First-principles data

DFT (r2SCAN) predicts that La$_2$CuAl$_7$ [P$\bar{4}$m2] has a quadrupole coupling size (Cu) of 14.9 MHz and a highest NQR line (Cu) of 7.44 MHz. r2SCAN+U+rVV10 gives Rb$_2$NaCrI$_6$ [C2/m] a quadrupole coupling size (Na) of 0.733 MHz, a highest NQR line (Na) of 0.369 MHz, a field gradient Vzz (Cr) of 1.68 ×10²¹ V/m², a field gradient's asymmetry (Cr) of 0.00, a quadrupole coupling size (Cr) of 6.11 MHz and a highest NQR line (Cr) of 3.05 MHz.